{"formula": "Na8SnGeO6", "sg": "P1", "xc": "PBE", "remark": "doubtful: it includes the strain energy of another functional's geometry", "energy of mixing from Na4SnO3 and Na4GeO3 in the P1 structure [meV/atom]": 1.536}